compound & space group & method & result \\
\hline
YbClF & P4/nmm, tetragonal & r²SCAN shifted to the HSE06 gap & ordinary refractive index at 589 nm 1.94; refractive index n in the crystallographic c direction at λ = 589 nm 1.86 \\
AlAuTe₂ & P1̄, triclinic & r²SCAN+rVV10 & normalized first moment of the occupied Te 5p projected density of states about the VBM -2.67 eV \\
HgLa₂O₄ & C2/m, monoclinic & DFT-r2SCAN & number of 2p electrons per oxygen atom in filled states 4.8; normalized first moment of the occupied O 2p projected density of states about the VBM -1.39 eV \\
Ac2SbH3 & C2/m & r²SCAN shifted to the HSE06 gap & calculated offset of the absorption onset above the band gap 0.16 eV; absorption threshold for vertical transitions at α = 10 μm⁻¹ 1.77 eV; coefficient of direct absorption for 589 nm light 20 per μm; ideal PCE at 0.5 μm absorber thickness (direct transitions only) 27.4 % \\